According to r2SCAN+rVV10, the short-circuited TiN(111)/Pca2_1-Hf0.5Zr0.5O2(001)/TiN(111) heterostructure with each electrode terminated by its Ti plane (8 cation planes thick, ordered alloy, rock-salt TiN strained to fit the film, abrupt single-domain model, polarization counted from cubic fluorite, with Mo in place of the metal of the electrode's first plane at its top interface, polarized away from the top interface, planes counted from the interface that the polarization points away from) (remark: not checked against measurements; the film became distorted at an interface) has a layer-averaged cation Bader charge (cation layer 7) of 2.54 e and a layer-averaged cation Bader charge (cation layer 8) of 1.97 e.
At the r2SCAN+rVV10 level, a (001)-oriented polar orthorhombic Hf0.5Zr0.5O2 film (space group Pca2_1) between two short-circuited RuAl(110) electrodes (8 cation planes thick, ordered alloy, CsCl-type RuAl strained to fit the film, abrupt single-domain model, polarization counted from cubic fluorite, with 1/2 H added for each outermost cation at its top interface, polarized away from the top interface, planes counted from the interface that the polarization points away from) (remark: not checked against measurements) shows a layer-averaged cation Bader charge (cation layer 7) of 2.66 e and a layer-averaged cation Bader charge (cation layer 8) of 2.34 e.
At the r2SCAN+rVV10 level, a shorted parallel-plate capacitor made of (0001)-oriented WZ Al0.67Sc0.33N and (111)-oriented, titanium-terminated TiN electrodes (8 cation planes thick, ordered alloy with zigzag chains of the rarer cation, rock-salt TiN strained to fit the film, single domain, with Y in place of all the outermost cations at its top interface, polarized away from the top interface, planes counted from the interface that the polarization points away from) (remark: not checked against measurements; the electrode is strained by up to 5.6%) shows a layer-averaged cation Bader charge (cation layer 7) of 2.22 e and a layer-averaged cation Bader charge (cation layer 8) of 1.71 e.